Within DFT-r2SCAN, Mo in dilute solid solution in Hf<sub>3</sub>BN<sub>2</sub> (Immm) is found to have a Mo solution energy E<sub>sol</sub> of 2.10 eV, an enthalpy of dissolution per Mo atom at saturation of 2.23 eV and a ΔV per Mo atom of -3.5 Å^3.